Simulation summary

AlGaNP (space group P3m1, #156)
functional: PBEsol
VRH shear modulus G: 50.66 GPa
polycrystalline Young's modulus (Hill): 131.7 GPa
c<sub>11</sub>: 162.8 GPa
c<sub>12</sub>: 81.41 GPa
c<sub>13</sub>: 62.13 GPa
c<sub>33</sub>: 262.6 GPa